formula; space group; system; theory; result
ordered Mg0.5Zn0.5(100) slab; Pmmn; slab thickness = 9.3 Å; DFT (PBE); "mean nearest-neighbour (NN) spacing 2.768 Å; z_max − z_min of the slab's atomic positions 7.842 Å; shortest nearest-neighbor distance 2.688 Å"
Sn2PbO3; P21/m; -; HSE06@PBE; calculated E_gap 0.72 eV